{"formula": "monoclinic PbCdSn2S4 (lead cadmium tin sulfide)", "sg": "C2/m", "case": "-0.75% biaxial strain in the (100) plane", "xc": "GGA-PBEsol", "longest Cd–neighbour distance in the first coordination sphere [Å]": 2.750, "lattice strain Δd/d0 of the (100) planes [%]": 0.891}
{"formula": "monoclinic Cd4SSeTe2", "sg": "Pm", "case": "-1.2% biaxial strain in the (001) plane", "xc": "GGA-PBEsol", "longest Cd–neighbour distance in the first coordination sphere [Å]": 2.803, "lattice strain Δd/d0 of the (001) planes [%]": 1.329}
{"formula": "orthorhombic CdGeO2Br2", "sg": "Pmm2", "xc": "PBE+D3(BJ)", "longest Cd–neighbour distance in the first coordination sphere [Å]": 2.212}
{"formula": "Cd2SnZnO4", "sg": "Pmm2", "case": "-0.5% uniaxial strain along [001]", "xc": "PBE+D3(BJ)", "longest Cd–neighbour distance in the first coordination sphere [Å]": 2.234}
{"formula": "Cd4HfSnO8", "sg": "P2/m", "case": "at 5 GPa", "xc": "r²SCAN", "longest Cd–neighbour distance in the first coordination sphere [Å]": 2.512, "ΔV/V0 [%]": -3.016}
{"formula": "triclinic Cd2B2O5", "sg": "P-1", "case": "+1% biaxial strain in the (010) plane", "xc": "GGA-PBE", "longest Cd–neighbour distance in the first coordination sphere [Å]": 2.599, "lattice strain Δd/d0 of the (010) planes [%]": -1.112}
{"formula": "Mg2NiCd2Zn", "sg": "F222", "xc": "r²SCAN", "longest Cd–neighbour distance in the first coordination sphere [Å]": 3.502}
{"formula": "MgCd2ZnSe4", "sg": "Amm2", "xc": "GGA-PBEsol", "longest Cd–neighbour distance in the first coordination sphere [Å]": 2.646}
{"formula": "monoclinic CdSn2GeO4", "sg": "Cm", "case": "at 4.5 GPa", "xc": "rev-vdW-DF2", "longest Cd–neighbour distance in the first coordination sphere [Å]": 2.417, "ΔV/V0 [%]": -7.388}
{"formula": "orthorhombic Pt3Cd3In2 intermetallic", "sg": "Pmm2", "xc": "GGA-PBE", "longest Cd–neighbour distance in the first coordination sphere [Å]": 3.237}
{"formula": "orthorhombic CdSn2O5 (cadmium tin oxide)", "sg": "Cmcm", "case": "-3% biaxial strain in the (001) plane", "xc": "GGA-PBE", "longest Cd–neighbour distance in the first coordination sphere [Å]": 2.526, "lattice strain Δd/d0 of the (001) planes [%]": 2.939}
{"formula": "monoclinic Cd5Zn5S2Te8", "sg": "Cm", "case": "+1% biaxial strain in the (100) plane", "xc": "GGA-PBEsol", "longest Cd–neighbour distance in the first coordination sphere [Å]": 2.796, "lattice strain Δd/d0 of the (100) planes [%]": -0.726}